First-principles data

* 4H-silicon carbide, C vacancy paired with As substituting for Si, 4H polytype, charge 0, spin 1/2, on the hexagonal site of Si and the quasi-cubic site of C, about Cs symmetry, nucleus: Si with 4 C at 1.88 to 1.89 Å, 3.05 Å from the atom with the most spin: r2SCAN on HSE06 geometries (remark: the isotropic part lacks core polarization) ²⁹Si Fermi contact term -27.5 MHz, anisotropic ²⁹Si hyperfine constant b (A∥ = a + 2b) -2.96 MHz
* diamond cubic Si in Fd-3m, Al on Si's site next to interstitial O, charge 0, spin 1/2, about Cs symmetry, nucleus: Si with 4 Si at 2.36 to 2.37 Å, 3.66 Å from the atom with the most spin, mean of 2 alike: DD-PBE0 on HSE06 geometries (remark: this charge is never the stable one; probably depends on the cell's size; sensitive to the k-mesh; the isotropic part lacks core polarization) ²⁹Si Fermi contact term -5.21 MHz, anisotropic ²⁹Si hyperfine constant b (A∥ = a + 2b) -3.38 MHz
* alpha-quartz silica, Fe interstitial, charge +1, spin 3/2, about C2 symmetry, nucleus: Si with 4 O at 1.60 to 1.65 Å, 2.94 Å from the atom with the most spin, mean of 2 alike: HSE (remark: the isotropic part lacks core polarization) ²⁹Si Fermi contact term -0.47 MHz, anisotropic ²⁹Si hyperfine constant b (A∥ = a + 2b) -0.57 MHz
* beta-silicon nitride, Pt substituting for Si, charge +1, spin 1/2, about Cs symmetry, nucleus: Si with 4 N at 1.72 to 1.73 Å, 3.15 Å from the atom with the most spin, mean of 2 alike: PBEsol on HSE06 geometries (remark: the isotropic part lacks core polarization) ²⁹Si Fermi contact term -15.4 MHz, anisotropic ²⁹Si hyperfine constant b (A∥ = a + 2b) -1.32 MHz